Task: estimate the r2SCAN+U result for Mn1 O2 (P2/m, No. 10).
Answer: density 4.65 g/cm³ and energy above competing phases 37 meV/atom
Experimentally, Mn1 O2 (phase not stated) has a density of 5.02 g/cm³.